substitutional Mg on the W site in amorphous W50Si20N30, site-averaged / RPBE on r2SCAN geometries (remark: not checked against measurements; a learned potential made the glass; other atoms move most in some hops; some hops end in hardly any well; sites were chosen for an easy hop of the host's atom) / energy barrier for hopping into an adjacent W vacancy 0.31 eV
(111) facet of CdF2, reaction Cd* + 2 F* + 2 HBr(g) → Cd vacancy + CdBr2(g) + 2 HF(g) at a top Cd atom (originally bonded to 7 F), 1.50 nm² supercell / RPBE//r2SCAN+rVV10 (remark: r2SCAN+rVV10 missed its lab check on which materials etch) / total reaction energy per atom removed 0.42 eV